First-principles data

r2SCAN+D3(BJ) gives HfTi2Te6 [P-31c] a mass per unit volume of 6.830 g/cm3, a mean NN distance of 2.787 Å, a unit-cell parameter a of 6.661 Å and a c-axis lattice parameter of 13.16 Å.
HSE12s gives DySnO [No. 129] (remark: not the ground state) a calculated E$_g$ of 0.0 eV.
GGA-PBEsol gives Ag$_9$InSn$_2$ [No. 187] (+3% (0001) biaxial strain, out-of-plane dimension fixed) a D(E) averaged from about 0.4 eV below to about 0.4 eV above E$_F$ of 0.314 states/eV per atom and a mean in-plane normal stress in the tension-positive convention of 5.084 GPa.
mBEEF gives Ba$_2$FeTaO$_6$ [No. 123] (P4/mmm ordering, 33% unlike pairs) a D(E) averaged from about 0.4 eV below to about 0.4 eV above E$_F$ of 0.137 states/eV per atom, a spin polarization around the Fermi energy of -65.53 % and a max. atomic spin moment m$_s$ of 4.022 Bohr magnetons.
WC gives SnGe4C [P3m1] a D(E) averaged from about 0.2 eV below to about 0.2 eV above E$_F$ of 0.166 states/eV per atom.
GGA-PBEsol gives Ca$_4$As$_2$HBr [No. 160] (R3m ordering, 30% unlike pairs) a volume of 25 Å^3/atom.
SevenNet-0 (machine-learned potential) gives AuRh$_7$ [No. 225] (+1.2% uniaxial deformation along [110]) a volume of 15 Å^3/atom.
MGGAC predicts that Ni6CoSi7 [P4/mmm] has a D(E) averaged from about 0.4 eV below to about 0.4 eV above E$_F$ of 0.325 states/eV per atom.
GGA-PBEsol gives B5AlN4P2 [R3] a reciprocal of the direction-averaged inverse hole effective mass of 0.742 m_e.
r2SCAN meta-GGA predicts that RbCuGaF6 [P312] has an E$_f$ of -2.6 eV per atom.
MACE-MPA-0 (machine-learned potential) gives TaCo4Al5 [P4/mmm] (+1% biaxial strain in the (001) plane, other dimensions held) an elastic strain energy of 3.299 meV per atom and a mean in-plane normal stress in the tension-positive convention of 4.110 GPa.
OFR2 gives K$_2$FeRuO$_6$ [No. 160] (-1% uniaxial deformation along [0001]) a total magnetic moment per atom of 0.2 μ_B/atom.
r2SCAN meta-GGA predicts that Mg2CoSn [P63/mmc] (-0.5% biaxial strain in the (0001) plane) has a volume of 18 Å^3/atom.
M06-SX gives Mo (-2.25% (111) biaxial strain) a D(E) averaged from about 0.2 eV below to about 0.2 eV above E$_F$ of 0.374 states/eV per atom and an average v$_F$ of 11.09 10⁵ m/s.
r2SCAN+D3(BJ)-ATM gives KLaNbTiO₆ [F-43m] a volume of 12 Å^3/atom.
DFT-LDA predicts that CoNi3Se4 [P-43m] has a min. optical phonon freq. at Γ (imag. as negative) of 89.95 cm⁻¹.